First-principles data

Calculations on LiCuAg3Zn4 (space group Imm2) with DFT (LDA) (remark: doubtful: it includes the strain energy of another functional's geometry) yield a formation energy of -0.08 eV per atom.
Calculations on K₄PdAs₂ (space group R3̄m, #166) with PET-OMAD-S (machine-learned potential) yield a formation energy of -0.28 eV per atom.
With DFT-PBEsol, we obtain for TiNbMoZn (space group P4mm) a formation energy of -0.15 eV per atom.
Calculations on TaMnNi₆ (space group P4/mmm, #123) with r2SCAN+rVV10 (remark: doubtful: it includes the strain energy of another functional's geometry) yield a formation energy of -0.27 eV per atom.
Calculations on Fe₄PtPd₂Ni₃ (space group P4mm, #99) with DFT-HSE06 (remark: doubtful: it includes the strain energy of another functional's geometry) yield a formation energy of -0.23 eV per atom.
Calculations on Sr₂CdPAs (space group Cmc2₁, #36) with DFT-r2SCAN yield a formation energy of -1.13 eV per atom.
Calculations on Zr2TiPt4Si4 (space group Immm) with DFT-PBEsol yield a formation energy of -0.99 eV per atom.
With DFT-r2SCAN, we obtain for CsClF₆ (space group R3̄, #148) a formation energy of -1.29 eV per atom.
With vdW-DF-cx, we obtain for AgNCO (space group R3̄, #148) (remark: doubtful: it includes the strain energy of another functional's geometry) a formation energy of 0.38 eV per atom.
With BLYP, we obtain for BaLa₅Sb₆ (space group C2/m, #12) (remark: doubtful: it includes the strain energy of another functional's geometry) a formation energy of -1.24 eV per atom.
With PBEsol+D3(BJ), we obtain for Ag₂In₂SeTe₃ (space group C2, #5) (remark: doubtful: it includes the strain energy of another functional's geometry) a formation energy of -0.13 eV per atom.
With r2SCAN+D3(BJ)-ATM+SOC, we obtain for a nanosheet of TaMoSe₄ (space group Pm, #6) (number of layers: 1) (remark: doubtful: it includes the strain energy of another functional's geometry) a formation energy of -0.76 eV per atom.